Simulation summary

crystal & functional & remark & intrinsic activation energy of the surface step, from the adsorbed reactant [eV] \\
\hline
*SiCl$_{2}$CH$_{3}$ → *CH$_{3}$ + *SiCl$_{2}$ on the Si-terminated (10-12) facet of TaSi$_{2}$ & rev-vdW-DF2 & this method missed its lab check & 0.80 \\